compound & space group & method & calculated band gap [eV] \\
\hline
O$_6$RbSbTe & Imma & HSE & 2.8 \\